First-principles data

GLLB-SC gives FeSi-type RuSi in P213 a calculated ΔEg (smallest vertical gap minus band gap, GLLB-SC) of 0.14 eV.

GLLB-SC gives FeNbSb half-Heusler a calculated ΔEg (smallest vertical gap minus band gap, GLLB-SC) of 0.73 eV.

GLLB-SC predicts that PbBrCl in P-62m has a calculated ΔEg (smallest vertical gap minus band gap, GLLB-SC) of 0.00 eV.

GLLB-SC gives Sn4Cs2Se9 in C2 a calculated ΔEg (smallest vertical gap minus band gap, GLLB-SC) of 0.00 eV.

GLLB-SC predicts that Tl3CsF4 in Cm has a calculated ΔEg (smallest vertical gap minus band gap, GLLB-SC) of 0.01 eV.

GLLB-SC gives rock-salt AgBr a calculated ΔEg (smallest vertical gap minus band gap, GLLB-SC) of 1.55 eV.